DFT results

Calculations on monoclinic Ta₅Nb₄Pd₂ [C2/m, #12] with r2SCAN meta-GGA yield a unscreened plasma energy of free electrons of 3.92 eV, a least unscreened plasma energy over polarisations of 3.26 eV, a lowest plasmon of 20.50 eV, a plasmonic quality −ε1/ε2 at 633 nm of 0.33, a sunlight absorbed by an opaque piece of 33 % and a daylight through a 10 nm film of 17 %. With r2SCAN meta-GGA, we obtain for hexagonal BaSr₂Sn₆ [P6/mmm, #191] a unscreened plasma energy of free electrons of 4.26 eV, a least unscreened plasma energy over polarisations of 3.23 eV, a lowest plasmon of 11.16 eV, a plasmonic quality −ε1/ε2 at 633 nm of 0.43, a sunlight absorbed by an opaque piece of 43 % and a daylight through a 10 nm film of 31 %. Calculations on tetragonal CaY₂Sn₉ [P4/mmm, #123] with r2SCAN meta-GGA yield a unscreened plasma energy of free electrons of 6.54 eV, a least unscreened plasma energy over polarisations of 6.44 eV, a lowest plasmon of 13.66 eV, a plasmonic quality −ε1/ε2 at 633 nm of 0.97, a sunlight absorbed by an opaque piece of 22 % and a daylight through a 10 nm film of 17 %. Calculations on orthorhombic HfRuP [Pnma, #62] with r2SCAN meta-GGA yield a unscreened plasma energy of free electrons of 2.80 eV, a least unscreened plasma energy over polarisations of 2.59 eV, a lowest plasmon of 21.83 eV, a sunlight absorbed by an opaque piece of 49 %, a daylight through a 10 nm film of 21 % and a width of hyperbolic range of 0.00 eV. With r2SCAN meta-GGA, we obtain for tetragonal Y₂Pt₃GaSi₄ [P4̄m2, #115] a unscreened plasma energy of free electrons of 4.91 eV, a least unscreened plasma energy over polarisations of 2.76 eV, a lowest plasmon of 17.46 eV, a sunlight absorbed by an opaque piece of 45 %, a daylight through a 10 nm film of 29 % and a width of hyperbolic range of 0.00 eV. Calculations on cubic LaMgAuZn [F4̄3m, #216] with r2SCAN meta-GGA yield a unscreened plasma energy of free electrons of 4.12 eV, a lowest plasmon of 3.78 eV, a width of clear window above plasmon of 0.00 eV, a plasmonic quality −ε1/ε2 at 633 nm of 1.1, a sunlight absorbed by an opaque piece of 36 % and a daylight through a 10 nm film of 40 %. With r2SCAN meta-GGA, we obtain for SrIrAl2 [R3m] a unscreened plasma energy of free electrons of 4.43 eV, a least unscreened plasma energy over polarisations of 1.58 eV, a lowest plasmon of 12.86 eV, a plasmonic quality −ε1/ε2 at 633 nm of 0.72, a sunlight absorbed by an opaque piece of 42 % and a daylight through a 10 nm film of 45 %. With r2SCAN+rVV10, we obtain for BaCuSb2 [Cmcm] a unscreened plasma energy of free electrons of 4.80 eV, a least unscreened plasma energy over polarisations of 1.26 eV, a lowest plasmon of 11.59 eV, a sunlight absorbed by an opaque piece of 47 %, a daylight through a 10 nm film of 38 % and a width of hyperbolic range of 0.77 eV. Calculations on tetragonal CaRh₂Ga₂B [P4/mmm, #123] with r2SCAN meta-GGA yield a unscreened plasma energy of free electrons of 3.36 eV, a least unscreened plasma energy over polarisations of 2.91 eV, a lowest plasmon of 14.81 eV, a sunlight absorbed by an opaque piece of 49 %, a daylight through a 10 nm film of 38 % and a width of hyperbolic range of 0.00 eV. Calculations on tetragonal NbV₂Ga [P4/mmm, #123] with r2SCAN meta-GGA yield a unscreened plasma energy of free electrons of 2.98 eV, a least unscreened plasma energy over polarisations of 1.97 eV, a lowest plasmon of 19.24 eV, a sunlight absorbed by an opaque piece of 43 %, a daylight through a 10 nm film of 16 % and a width of hyperbolic range of 0.00 eV. With r2SCAN+rVV10, we obtain for LaYAs [I4/mmm] a unscreened plasma energy of free electrons of 3.91 eV, a least unscreened plasma energy over polarisations of 1.97 eV, a lowest plasmon of 12.84 eV, a plasmonic quality −ε1/ε2 at 633 nm of 0.00, a sunlight absorbed by an opaque piece of 46 % and a daylight through a 10 nm film of 41 %. Calculations on CaPd4Ag [F-43m] with r2SCAN meta-GGA yield a unscreened plasma energy of free electrons of 4.68 eV, a lowest plasmon of 8.38 eV, a plasmonic quality −ε1/ε2 at 633 nm of 0.52, a sunlight absorbed by an opaque piece of 34 %, a daylight through a 10 nm film of 31 % and a mean interband ε2 from 800 to 2500 nm of 43.